First-principles data

SrNpO<sub>2</sub>(SeO<sub>3</sub>)<sub>2</sub> [P-1, no. 2]
functional: HSE
calculated min. direct gap: 3.18 eV

Bi<sub>2</sub>GeS<sub>4</sub> [R-3m, no. 166]
functional: HSE
calculated min. direct gap: 1.22 eV
calculated E<sub>g</sub>^SOC: 0.74 eV
calculated minimum direct band gap with spin-orbit coupling: 0.76 eV

Li5Mn5O12 [C2/m]
functional: HSE
calculated min. direct gap: 2.28 eV

Tl<sub>2</sub>HfI<sub>2</sub>Cl<sub>4</sub> [C2/m, no. 12]
functional: HSE
calculated min. direct gap: 3.88 eV
calculated E<sub>g</sub>^SOC: 3.54 eV
calculated minimum direct band gap with spin-orbit coupling: 3.66 eV